Within rev-vdW-DF2, Al(N(CH3)2)Cl2 adsorbed on Al/Ir-terminated IrAl(110) is found to have a d(Al_ads–Ir_surf), shortest of 2.46 angstrom, a nearest-neighbour distance from adsorbate Al to surface Al of 2.83 angstrom, a d(N_ads–Al_surf), shortest of 2.02 angstrom, a d(Cl_ads–Ir_surf), shortest of 2.58 angstrom, an adsorbate Al–N bond length of 1.95 angstrom and an adsorbate C–N bond length of 1.48 angstrom.